Simulation summary

compound  symmetry  functional  result  lab value
Ir$_{2}$CoTi  P4/mmm  r2SCAN + SOC  MAE per unit volume 3.47 MJ/m³; MAE 1.2 meV per magnetic atom  -
Pt$_{6}$RhRu  C2/m  r2SCAN + SOC  MAE per unit volume 1.29 MJ/m³; MAE 0.48 meV per magnetic atom; anisotropy field 11 T; magnetic hardness parameter κ 4.41; upper limit of the energy product 17 kJ/m³  -
CoCa$_{2}$C  I$\bar{4}$2d  r2SCAN + SOC  MAE per unit volume 0.058 MJ/m³; MAE 0.032 meV per magnetic atom  -
In2VCl2F2  C2/m  r2SCAN + SOC  MAE per unit volume 0.0089 MJ/m³; MAE 0.0083 meV per magnetic atom  -
SnZnCo$_{2}$  Fm$\bar{3}$m  r2SCAN + SOC  MAE per unit volume -0.17 MJ/m³; MAE -0.029 meV per magnetic atom  -
Ni$_{15}$Fe$_{4}$Mn  P4/mmm  r2SCAN + SOC  MAE per unit volume -0.023 MJ/m³; MAE -0.0016 meV per magnetic atom  -
NbCoNiGa  F-43m  r2SCAN + SOC  MAE per unit volume -0.30 MJ/m³; MAE -0.097 meV per magnetic atom  -
Ni2PdCu3  R-3m  r2SCAN + SOC  MAE per unit volume -0.043 MJ/m³; MAE -0.0094 meV per magnetic atom  -
MoFr$_{2}$F$_{5}$  P4/mmm  r2SCAN + SOC  MAE per unit volume -0.097 MJ/m³; MAE -0.12 meV per magnetic atom  -
Co3In2S2  R-3m  r2SCAN + SOC  MAE per unit volume 0.018 MJ/m³; MAE 0.0042 meV per magnetic atom  -
Pt$_{4}$Ni$_{4}$V  I4/mmm  r2SCAN + SOC  MAE per unit volume -0.86 MJ/m³; MAE -0.13 meV per magnetic atom  -
Fe$_{5}$VZr$_{4}$  P4/mmm  r2SCAN + SOC  MAE per unit volume -0.31 MJ/m³; MAE -0.051 meV per magnetic atom  -
eldfellite-type NaVS$_{2}$O$_{8}$  -  r2SCAN + SOC  MAE per unit volume 0.030 MJ/m³; MAE 0.027 meV per magnetic atom  -
Zr3MnRu2  P4/mmm  r2SCAN + SOC  MAE per unit volume -0.43 MJ/m³; MAE -0.28 meV per magnetic atom  -
SrFeGe  P4/nmm  r2SCAN + SOC  MAE per unit volume 0.16 MJ/m³; MAE 0.065 meV per magnetic atom  -
Cr2RhPt9  P4/mmm  r2SCAN + SOC  MAE per unit volume -1.48 MJ/m³; MAE -0.83 meV per magnetic atom  -
double perovskite IrCaSr$_{2}$O$_{6}$  -  r2SCAN + SOC  MAE per unit volume 2.89 MJ/m³; MAE 2.5 meV per magnetic atom  -
Sr2Ni15Cu2  R-3m  r2SCAN + SOC  MAE per unit volume 0.38 MJ/m³; MAE 0.039 meV per magnetic atom; anisotropy field 2.4 T; magnetic hardness parameter κ 1.70; upper limit of the energy product 33 kJ/m³  -
GaFeNb  P$\bar{6}$2m  r2SCAN + SOC  MAE per unit volume -0.54 MJ/m³; MAE -0.15 meV per magnetic atom  -
Ni$_{5}$As  C2/m  r2SCAN + SOC  MAE per unit volume 0.52 MJ/m³; MAE 0.043 meV per magnetic atom; anisotropy field 3.7 T; magnetic hardness parameter κ 2.28; upper limit of the energy product 25 kJ/m³  -
Zr5CoPb3  P63/mcm  r2SCAN + SOC  MAE per unit volume 0.0054 MJ/m³; MAE 0.0066 meV per magnetic atom  -
MnCu4Sn  F-43m  r2SCAN + SOC  MAE per unit volume -0.21 MJ/m³; MAE -0.11 meV per magnetic atom  -
AlCo$_{3}$Fe$_{2}$  Cmmm  r2SCAN + SOC  MAE per unit volume 0.12 MJ/m³; MAE 0.011 meV per magnetic atom; anisotropy field 0.18 T; magnetic hardness parameter κ 0.23; upper limit of the energy product 223 kJ/m³  -
MnWP  Pnma  r2SCAN + SOC  MAE per unit volume 3.37 MJ/m³; MAE 0.79 meV per magnetic atom  -
RhNi$_{8}$Fe$_{2}$  C2/m  r2SCAN + SOC  MAE per unit volume 0.20 MJ/m³; MAE 0.016 meV per magnetic atom; anisotropy field 0.43 T; magnetic hardness parameter κ 0.42; upper limit of the energy product 263 kJ/m³  -
Pd$_{9}$MnCr$_{2}$  P4/mmm  r2SCAN + SOC  MAE per unit volume -0.13 MJ/m³; MAE -0.047 meV per magnetic atom  -
Rh$_{6}$CrMo  P4/mmm  r2SCAN + SOC  MAE per unit volume -0.087 MJ/m³; MAE -0.060 meV per magnetic atom  -
IrCo$_{2}$Cr  Cmcm  r2SCAN + SOC  MAE per unit volume 0.69 MJ/m³; MAE 0.070 meV per magnetic atom; anisotropy field 7.6 T; magnetic hardness parameter κ 4.05; upper limit of the energy product 11 kJ/m³  -
Rh$_{4}$CoY$_{5}$  P4/mmm  r2SCAN + SOC  MAE per unit volume -0.044 MJ/m³; MAE -0.054 meV per magnetic atom  -
MgMn2Pd3  P2/m  r2SCAN + SOC  MAE per unit volume 0.077 MJ/m³  -
rhombohedral Fe$_{17}$Y$_{2}$  -  r2SCAN + SOC  MAE per unit volume 0.17 MJ/m³; MAE 0.016 meV per magnetic atom; anisotropy field 0.22 T; magnetic hardness parameter κ 0.24; upper limit of the energy product 295 kJ/m³  Fe17Y2 (phase not stated): magnetic anisotropy constant -0.4 MJ/m³
VPd7  I4/mmm  r2SCAN + SOC  MAE per unit volume 0.14 MJ/m³; MAE 0.11 meV per magnetic atom  -